PET-MAD-S 1.6 (machine-learned potential) predicts that Hg2SnSiAs4 (No. 82) has a bulk modulus of 60 GPa.

PET-OMat-S (machine-learned potential) predicts that HfIn2Zn (No. 119) has a bulk modulus of 79 GPa.

MACE-MPA-0 (machine-learned potential) gives La4NiPt3Bi4 (P-43m) a bulk modulus of 82 GPa.

PET-MAD-S 1.6 (machine-learned potential) predicts that Pd5In (No. 187) has a bulk modulus of 143 GPa.

HSE06 gives LiScTe2 (P-3m1) a bulk modulus of 37 GPa.

PBEsol gives Mg5NbO6 (No. 12) (remark: doubtful: a missing or small moment may come from starting with too little spin, or none) a bulk modulus of 159 GPa.

N12 gives MgTi2Cr (No. 123) a bulk modulus of 89 GPa.

PBEsol gives In3Al2AsSb4 (R3m) a bulk modulus of 49 GPa.

PET-OMAD-S (machine-learned potential) predicts that InAl5Sb6 (No. 146) has a bulk modulus of 50 GPa.

MACE-MPA-0 (machine-learned potential) gives FeRu3 (C2/m) (remark: not the ground state) a bulk modulus of 245 GPa.

PBEsol predicts that Zr2AuAg (No. 139) has a bulk modulus of 130 GPa.

rVV10 gives Hf3S5Se (No. 146) a bulk modulus of 38 GPa.